Compound, Case, Functional, Remark, Log10 of the desorption rate constant in s⁻¹ (200 °C), Log10 of the desorption rate constant in s⁻¹ (300 °C), Log10 of the desorption rate constant in s⁻¹ (400 °C)
cyclo[C(CH2)CHCHCHCH] adsorbed on Si-terminated PtSi(011) (axes b < a < c), -, detailed balance with unit sticking on optB88-vdW//rev-vdW-DF2, the same calculation in rev-vdW-DF2 missed its lab check on binding energies, -10.3, -5.3, -1.8
SiBr4* on tetragonal MoSi2(110) (Mo/Si termination), -, detailed balance with unit sticking on rev-vdW-DF2, this method missed its lab check on binding energies, -9.9, -5.4, -2.3
Al(N(CH3)2)2F/IrAl(110) (Al/Ir termination), -, detailed balance with unit sticking on optB88-vdW//rev-vdW-DF2, the same calculation in rev-vdW-DF2 missed its lab check on binding energies, -12.7, -7.0, -3.1
MoOBr2/Mo(111), -, detailed balance with unit sticking on rev-vdW-DF2, this method missed its lab check on binding energies, -51.1, -38.9, -30.3
Al(CH3)3 on Al/Co-terminated CoAl(110), -, detailed balance with unit sticking on rev-vdW-DF2, "this method missed its lab check on binding energies; some starts fell apart, so it may be short-lived", 5.2, 7.5, 9.0
WOF3 adspecies on the Si termination of tetragonal WSi2(112), -, detailed balance with unit sticking on r2SCAN+rVV10//rev-vdW-DF2, "the same calculation in rev-vdW-DF2 missed its lab check on binding energies; some starts fell apart, so it may be short-lived", -19.1, -12.5, -7.9
CH3/Ir(211), -, detailed balance with unit sticking on rev-vdW-DF2, this method missed its lab check on binding energies, -11.6, -6.7, -3.3
EtCpH on Rh(111), EtCpH: 1-ethylcyclopentadiene, detailed balance with unit sticking on optB88-vdW//rev-vdW-DF2, the same calculation in rev-vdW-DF2 missed its lab check on binding energies, -6.2, -1.8, 1.2
SiFI3 adsorbed on Si-terminated IrSi(011) (axes b < a < c), -, detailed balance with unit sticking on optB88-vdW//rev-vdW-DF2, "the same calculation in rev-vdW-DF2 missed its lab check on binding energies; some starts fell apart, so it may be short-lived", 8.1, 9.6, 10.6
CO on Ni/Si-terminated NiSi(111), -, detailed balance with unit sticking on optB88-vdW//rev-vdW-DF2, the same calculation in rev-vdW-DF2 missed its lab check on binding energies, 6.2, 7.8, 9.0
CH2CCH2 adsorbed on Al-terminated theta-CuAl2(001), -, detailed balance with unit sticking on optB88-vdW//rev-vdW-DF2, the same calculation in rev-vdW-DF2 missed its lab check on binding energies, -4.9, -0.9, 1.8
CH2CHNH2 adsorbed on Al/Ni-terminated NiAl(110), -, detailed balance with unit sticking on r2SCAN+rVV10//rev-vdW-DF2, the same calculation in rev-vdW-DF2 missed its lab check on binding energies, 6.9, 8.8, 10.1